At the HSE06 hybrid DFT level, monoclinic Li2CdSnTeSe3 (Cm) shows a mass density of 4.566 g cm⁻³, a nearest-neighbor distance averaged over all atoms of 2.581 Å, a lattice constant a of 8.617 Å, a b-axis length of 8.467 Å, a c-axis length of 7.412 Å and a β (conventional cell) of 124.9 degrees. At the r2SCAN meta-GGA level, trigonal Cd2MgS2Te (P3m1) shows a mass density of 4.413 g cm⁻³, a nearest-neighbor distance averaged over all atoms of 2.579 Å, a lattice constant a of 4.263 Å, a c-axis length of 10.54 Å and an average of the 4 shortest interatomic distances from the Mg site of 2.606 Å. According to HSE06 hybrid DFT, trigonal RbScMnCl6 (P312) has a mass density of 2.388 g cm⁻³, a nearest-neighbor distance averaged over all atoms of 2.597 Å, a lattice constant a of 6.596 Å, a c-axis length of 7.347 Å and an average of the 6 shortest interatomic distances from the Rb site of 3.335 Å. According to HSE06 hybrid DFT, monoclinic MgZn5SSe5 (Cm) has a mass density of 4.836 g cm⁻³, a nearest-neighbor distance averaged over all atoms of 2.413 Å, a lattice constant a of 7.100 Å, a b-axis length of 11.48 Å, a c-axis length of 6.572 Å and a β (conventional cell) of 94.29 degrees. According to r2SCAN meta-GGA, AgCuS (P63/mmc) has a mass density of 6.824 g cm⁻³, a nearest-neighbor distance averaged over all atoms of 2.482 Å, a lattice constant a of 3.908 Å, a c-axis length of 7.485 Å and an average of the 12 shortest interatomic distances from the Ag site of 2.932 Å. Experimentally, AgCuS (stromeyerite, Cmcm) has a density of 6.26 g/cm³ (calculated from X-ray cell). At the r2SCAN meta-GGA level, TaZr2 (P6/mmm) shows a mass density of 9.637 g cm⁻³, a nearest-neighbor distance averaged over all atoms of 2.889 Å, a lattice constant a of 4.953 Å, a c-axis length of 2.948 Å and an average of the 14 shortest interatomic distances from the Ta site of 3.178 Å. At the r2SCAN meta-GGA level, tetragonal Tl2PBi (I-42d) shows a mass density of 7.979 g cm⁻³, a nearest-neighbor distance averaged over all atoms of 2.728 Å, a lattice constant a of 6.506 Å, a c-axis length of 12.76 Å and an average bond length from Tl to its 4 closest atoms of 2.808 Å. At the r2SCAN meta-GGA level, BaRu2GeP (I4mm) shows a mass density of 7.158 g cm⁻³, a nearest-neighbor distance averaged over all atoms of 2.562 Å, a lattice constant a of 4.177 Å, a c-axis length of 11.79 Å and an average of the 22 shortest interatomic distances from the Ba site of 3.707 Å. According to GGA-PBEsol, Ca2ScBiO6 (R-3) has a mass density of 5.440 g cm⁻³, a nearest-neighbor distance averaged over all atoms of 2.133 Å, a lattice constant a of 5.679 Å, a c-axis length of 14.10 Å and an average of the 12 shortest interatomic distances from the Ca site of 2.870 Å. At the HSE06 hybrid DFT level, rhombohedral CaMnF6 (R-3) shows a mass density of 2.769 g cm⁻³, a nearest-neighbor distance averaged over all atoms of 1.857 Å, a shortest F–X distance (X in the first shell) of 1.799 Å and a first-shell F bond distance (max.) of 1.799 Å. Measurements on CaMnF6 (R-3) find a density of 3.07 g/cm³ (LiSbF6 type, powder, X-ray density). According to GGA-PBEsol, MgGa2Te3Se (P1) has a mass density of 4.976 g cm⁻³, a nearest-neighbor distance averaged over all atoms of 2.541 Å, a lattice constant a of 5.999 Å, a b-axis length of 6.078 Å, a c-axis length of 7.084 Å and an average bond length from Te to its 3 closest atoms of 2.685 Å. At the r2SCAN meta-GGA level, GaAlIn3BAs6 (Cm) shows a mass density of 5.251 g cm⁻³, a nearest-neighbor distance averaged over all atoms of 2.379 Å, a lattice constant a of 21.12 Å, a b-axis length of 4.030 Å, a c-axis length of 6.697 Å and a β (conventional cell) of 90.04 degrees. At the r2SCAN+D3(BJ) level, rhombohedral ZnAs2Te (R3m) shows a mass density of 5.744 g cm⁻³, a nearest-neighbor distance averaged over all atoms of 2.513 Å, a lattice constant a of 3.997 Å, a c-axis length of 21.49 Å and a first-shell ⟨d⟩ at the As site of 2.567 Å. At the HSE06 hybrid DFT level, orthorhombic BaV2O6 (Pbam) shows a mass density of 4.657 g cm⁻³, a nearest-neighbor distance averaged over all atoms of 1.805 Å, a lattice constant a of 6.702 Å, a b-axis length of 10.52 Å, a c-axis length of 3.391 Å and an average of the 6 shortest interatomic distances from the V site of 2.055 Å. According to r2SCAN meta-GGA, cubic TiOs2Ge (Fm-3m) has a mass density of 14.77 g cm⁻³, a nearest-neighbor distance averaged over all atoms of 2.635 Å, a lattice constant a of 6.084 Å and an average of the 8 shortest interatomic distances from the Os site of 2.635 Å. According to r2SCAN meta-GGA, hexagonal Ti3C2Ta (P6_3/mmc) has a mass density of 7.444 g cm⁻³, a nearest-neighbor distance averaged over all atoms of 2.253 Å, a lattice constant a of 3.024 Å, a c-axis length of 19.64 Å and an average of the 6 shortest interatomic distances from the Ta site of 3.024 Å. At the GGA-PBEsol level, tetragonal Ag2BC2 (I4/mmm) shows a mass density of 6.824 g cm⁻³, a nearest-neighbor distance averaged over all atoms of 1.764 Å, a lattice constant a of 3.078 Å, a c-axis length of 12.87 Å and an average of the 5 shortest interatomic distances from the Ag site of 2.364 Å. According to r2SCAN meta-GGA, rhombohedral LaPtNiSi (R3m) has a mass density of 9.205 g cm⁻³, a nearest-neighbor distance averaged over all atoms of 2.604 Å, a lattice constant a of 4.105 Å, a c-axis length of 15.60 Å and an average of the 6 shortest interatomic distances from the Si site of 2.435 Å. According to r2SCAN meta-GGA, tetragonal ZrZn2Ga (I4/mmm) has a mass density of 7.168 g cm⁻³, a nearest-neighbor distance averaged over all atoms of 2.812 Å, a lattice constant a of 3.977 Å, a c-axis length of 8.547 Å and an average of the 12 shortest interatomic distances from the Zn site of 2.883 Å. According to r2SCAN meta-GGA, hexagonal SrLiSi (P6_3/mmc) has a mass density of 2.712 g cm⁻³, a nearest-neighbor distance averaged over all atoms of 2.933 Å, a lattice constant a of 4.719 Å, a c-axis length of 7.788 Å and an average of the 3 shortest interatomic distances from the Li site of 2.725 Å. At the r2SCAN meta-GGA level, monoclinic Sc4PTe4 (C2/m) shows a mass density of 5.113 g cm⁻³, a nearest-neighbor distance averaged over all atoms of 2.781 Å, a lattice constant a of 13.53 Å, a b-axis length of 4.017 Å, a c-axis length of 9.988 Å and a β (conventional cell) of 120.4 degrees. At the GGA-PBEsol level, CsYIn2BrCl5 (P1) shows a mass density of 3.378 g cm⁻³, a nearest-neighbor distance averaged over all atoms of 2.776 Å, a lattice constant a of 7.082 Å, a b-axis length of 7.833 Å, a c-axis length of 8.080 Å and an average Cl nearest-neighbor distance of 2.632 Å. At the r2SCAN+D3(BJ) level, Sc3Br2ClI6 (Cm) shows a mass density of 3.557 g cm⁻³, a nearest-neighbor distance averaged over all atoms of 2.551 Å, a lattice constant a of 13.89 Å, a b-axis length of 13.22 Å, a c-axis length of 6.138 Å and a β (conventional cell) of 115.3 degrees. According to r2SCAN meta-GGA, tetragonal ordered Pd2Ge0.5Si0.5 (P4/mmm) has a mass density of 9.165 g cm⁻³, a nearest-neighbor distance averaged over all atoms of 2.471 Å, a lattice constant a of 3.959 Å, a c-axis length of 6.083 Å and an average of the 4 shortest interatomic distances from the Pd site of 2.497 Å. At the r2SCAN meta-GGA level, cubic ordered Ga0.75Al0.25N (P-43m) (-0.8% axial strain in the [001] direction) shows a mass density of 5.439 g cm⁻³, a nearest-neighbor distance averaged over all atoms of 1.913 Å, a shortest N–X distance (X in the first shell) of 1.890 Å, a first-shell N bond distance (max.) of 1.950 Å and an avg. transverse strain ε_T of 0.283 %. According to r2SCAN meta-GGA, Rb2PdH6 (Fm-3m) (+1.6% uniaxial strain along [110]) has a mass density of 3.017 g cm⁻³, a nearest-neighbor distance averaged over all atoms of 1.944 Å, a shortest Pd–X distance (X in the first shell) of 1.629 Å, a first-shell Pd bond distance (max.) of 1.629 Å and an avg. transverse strain ε_T of -0.456 %. According to r2SCAN meta-GGA, orthorhombic HfV3N4 (Pmm2) has a mass density of 8.644 g cm⁻³, a nearest-neighbor distance averaged over all atoms of 2.070 Å, a lattice constant a of 2.868 Å, a b-axis length of 5.250 Å, a c-axis length of 4.942 Å and an average of the 6 shortest interatomic distances from the V site of 2.089 Å. According to r2SCAN meta-GGA, rhombohedral MnPtO3 (R-3) has a mass density of 8.732 g cm⁻³, a nearest-neighbor distance averaged over all atoms of 2.032 Å, a lattice constant a of 5.274 Å, a c-axis length of 14.12 Å and an average of the 6 shortest interatomic distances from the Mn site of 2.188 Å. At the r2SCAN+D3(BJ) level, monoclinic ordered AsSeBr0.75Cl0.25 (Cm) shows a mass density of 4.862 g cm⁻³, a nearest-neighbor distance averaged over all atoms of 2.660 Å, a lattice constant a of 25.88 Å, a b-axis length of 3.747 Å, a c-axis length of 6.483 Å and a β (conventional cell) of 104.5 degrees. According to r2SCAN meta-GGA, cubic HfMnCoRh (F-43m) has a mass density of 11.02 g cm⁻³, a nearest-neighbor distance averaged over all atoms of 2.685 Å, a lattice constant a of 6.200 Å and an average of the 8 shortest interatomic distances from the Co site of 2.685 Å. At the r2SCAN meta-GGA level, rhombohedral Sc2SnAs (R-3m) shows a mass density of 5.179 g cm⁻³, a nearest-neighbor distance averaged over all atoms of 2.770 Å, a lattice constant a of 3.785 Å, a c-axis length of 21.99 Å and an average of the 6 shortest interatomic distances from the As site of 2.680 Å. According to r2SCAN meta-GGA, rhombohedral InGeSb (R-3m) has a mass density of 5.494 g cm⁻³, a nearest-neighbor distance averaged over all atoms of 2.693 Å, a lattice constant a of 4.413 Å, a c-axis length of 33.24 Å and an average of the 4 shortest interatomic distances from the In site of 2.798 Å.